Computed values

r²SCAN+rVV10 predicts that a surface Hf atom (bonded to 6 O, and to O of the adsorbate; 1.6 Å below the adsorbate-free surface's top heavy atom) beside the adsorbed product of the step O-H* + VOCl3 → O-VOCl2* + HCl on HfO2(-111) (monoclinic, hydroxylated, 2.3 terminal OH nm⁻² + 2.3 bridging OH nm⁻²) (adsorbate coverage of 0.76 per nm²) (remark: the product may have lower forms) has a minimum Hf–O bond length of 2.01 Å, a Hf-O bond length (max) of 2.30 Å and a Hf–O(ads) bond length of 2.15 Å.